vdW-DF-cx gives Al₂Ga₃N₃As₂ (C2, No. 5) (remark: doubtful: it includes the strain energy of another functional's geometry) an energy of mixing from Ga5N3As2 and Al5N3As2 in the C2 structure of 21.17 meV/atom.